First-principles data

With DFT (LDA), we obtain for Pt6InGe [P4/mmm] (remark: doubtful: it includes the strain energy of another functional's geometry) a formation enthalpy of -0.33 eV/atom.
With PET-OMat-S (machine-learned potential), we obtain for trigonal NaHf₂N₃ [P3̄m1, trigonal] a formation enthalpy of -1.53 eV/atom.
Calculations on cubic BaHfIrAl [F4̄3m, cubic] with DFT-r2SCAN (remark: doubtful: two programs disagree under PBEsol) yield a formation enthalpy of 0.06 eV/atom.
With DFT-HSE06, we obtain for cubic TiTaW₂ [F4̄3m, cubic] (remark: doubtful: it includes the strain energy of another functional's geometry) a formation enthalpy of 0.00 eV/atom.
With DFT-r2SCAN, we obtain for monoclinic ordered ZnS₀.₅Se₀.₂₅Te₀.₂₅ [Pm, monoclinic] a formation enthalpy of -0.81 eV/atom.
Calculations on Cs2AlCl5 [I4mm] with AM05 yield a formation enthalpy of -1.79 eV/atom.
With PET-OMat-S (machine-learned potential), we obtain for orthorhombic Hf₄LiCu [Cmmm, orthorhombic] a formation enthalpy of -0.01 eV/atom.
Calculations on PbSiGe4 [Cc] with PET-OMat-S (machine-learned potential) yield a formation enthalpy of 0.13 eV/atom.